Simulation summary

RPBE gives LiThCu4 (F-43m, no. 216) an adsorption energy of C by RPBE of 2.97 eV.